First-principles data

## CaH₄CdO₄ (#10)
r2SCAN+D4 results
conduction-band effective mass: 0.41 m_0

## TiNiSi (F-43m)
DFT (PBE) results
conduction-band effective mass: 0.89 m_0

## BaZnOSe (#6)
DFT (PBE) results
conduction-band effective mass: 0.37 m_0

## K₂TlBi₃S₆ (#12)
DFT (PBEsol) results
remark: doubtful: it relaxed to a cell whose proportions differ from the given one's by over 8%
conduction-band effective mass: 0.25 m_0

## NaSbSSe (#160)
r2SCAN meta-GGA results
conduction-band effective mass: 0.22 m_0

## Cs₂MnH₅F (#107)
revPBE results
conduction-band effective mass: 3.33 m_0

## ScInSi₂O₇ (#5)
r2SCAN meta-GGA results
conduction-band effective mass: 0.55 m_0

## ordered Sb₂S₁.₅Te₁.₅ (#8)
PBE+D3(BJ) results
remark: doubtful: the gap is so narrow that the bands may be inverted
conduction-band effective mass: 0.20 m_0